crystal & space group & system & method & result \\
\hline
wurtzite GaSb & P63mc & (11-20) surface, 10.8 Å film & r2SCAN+D4 & surface energy 0.59 J/m² \\
WMoS₂Se₂ & P1 & V(S)⁰ center (site 3 of 4), vs. pure elements, 24 atoms/cell & MACE-MPA-0+D3(BJ) (machine-learned potential) & formation energy 3.33 eV \\